Ba₃Sc₂Te₂O₁₂ in P4₂/mcm, (102) facet | r2SCAN | surface energy 1.20 J/m2
Cd₁₄GeTe₁₆ in I4̄2m, (107) facet | r2SCAN+rVV10 | ionization energy 5.45 eV
Cs₄HgBr₃ in P4/mmm | r2SCAN+rVV10 | volume 40.2 Å³/atom
Ba3TeO6 in P-1 | HSE06 | energy of formation -2.31 eV/atom
HfGe₂O₆ in C2/c | HSE06 | calculated least direct gap 6.00 eV | density 5.48 g/cm³ | energy above competing phases 25 meV/atom
Hf₈N₈Te₉ in R3̄m | r2SCAN | density 8.71 g/cm³ | energy above competing phases 82 meV/atom | cohesive energy 5.62 eV/atom | states at Fermi level 0.22 per eV per atom
Li₃AgIn₄S₈ in P4̄ | r2SCAN | volume 23.3 Å³/atom
Ca7Cd4As4Te5 in R-3m | r2SCAN+rVV10 | calculated least direct gap 1.14 eV